Simulation summary

Zr₂AgIn (space group Cmmm, #65)
functional: revTPSS
enthalpy of formation: -0.23 eV per atom

MgCoMn₃O₈ (space group P6₃mc, #186)
functional: SevenNet-l3i5 (machine-learned potential)
remark: not the ground state
bulk modulus K: 128 GPa

InGa₃PBi₃ (space group Pmm2, #25)
functional: vdW-DF3-opt1
mean atomic volume: 30.1 Å³/atom

AgCdInSe₃ (space group Cm, #8)
functional: HSE06
theoretical E_g: 0.75 eV